Calculated properties

PBE gives Li9Al (R-3m) an E_form of -0.04 eV per atom.

r2SCAN predicts that Na3TlPb4 (I4122) has an E_form of -0.17 eV per atom.